Computed values

trigonal ordered Cs$_{0.5}$Rb$_{0.5}$Cl in P-3m1, +3% biaxial strain in the (0001) plane, other dimensions held by MACE-MPA-0 (machine-learned potential) => E$_{strained}$ − E$_{unstrained}$ 4.270 meV per atom, mean in-plane normal stress in the tension-positive convention 0.541 GPa
AlGe2S5Sb in No. 156 by LDA => V/N 19.3 Å³/atom
Sc6InN7 in Immm, at 12 GPa by MACE-MPA-0 (machine-learned potential) => V/N 11.1 Å³/atom
tetragonal zinc cadmium tin oxide ZnCdSnO$_{3}$ in P4mm by r2SCAN+rVV10 => unit-cell edge length a 3.990 Å, c 11.65 Å, ρ$_{calc}$ 6.167 g/cm^3, nearest-neighbor distance averaged over all atoms 2.127 Å
MoSe$_{2}$ (molybdenum(IV) selenide), two-dimensional crystal by r2SCAN => electron affinity (EA) 4.06 eV
SnS, sheet, +0.75% biaxial strain in its plane by BLYP => electron affinity (EA) 2.76 eV
hexagonal ordered Sn$_{0.5}$Ge$_{0.5}$ in P6$_{3}$/mmc by r2SCAN => B$_{0}$ 59 GPa
orthorhombic ordered PbHf$_{0.5}$Ti$_{0.5}$S$_{3}$ in Pmm2 by PBE => unit-cell edge length a 4.781 Å, b 9.496 Å, c 5.704 Å, ρ$_{calc}$ 5.343 g/cm^3, nearest-neighbor distance averaged over all atoms 2.453 Å, shortest bond length from Ti to its first coordination sphere 2.152 Å
Li2SO3 in Cc by MACE-MPA-0 (machine-learned potential) => ΔH$_{f}$ -1.88 eV per atom [experimental value: Li2SO3 (phase not stated): formation enthalpy -1169 kJ/mol]
trigonal Bi$_{2}$SbTe$_{3}$ in P3m1, +2.4% uniaxial strain along [1-100] by PBE+D3(BJ) => strain averaged over the two transverse directions -0.785 %
tetragonal LaSbTe in P4/nmm by PBE => V/N 31.4 Å³/atom
lead bismuth telluride PbBi$_{2}$Te$_{4}$, two-dimensional crystal by HSEsol => calculated energy band gap 1.35 eV